| crystal | system | method | remark | trap level Et − Ev (1+/0) [eV] | trap depth Ec − Et (1+/0) [eV] |
|---|---|---|---|---|---|
| tetragonal TiPbO3 | Tb-for-Pb substitution | r2SCAN with HSE06 band edges | further charges may be stable; 4f levels left out | 3.01 | 0.05 |